Computed values

| Formula | Case | Functional | Remark | e²qQ/h for ⁷Li [MHz] |
|---|---|---|---|---|
| wurtzite GaN | defect pair of Li incorporated on the Ga sublattice and As incorporated on the N sublattice (LiGa–AsN), charge +1, spin 1/2, about C1 symmetry, nucleus: Li with 3 N at 1.89 to 2.06 Å, 1 As at 2.32 Å and 3 Ga at 2.41 to 2.58 Å, part of the defect, 2.32 Å from the atom with the most spin | PBEsol on HSE06 geometries | a lower, rearranged state exists; the sign means little, as η is near 1 | 0.34 |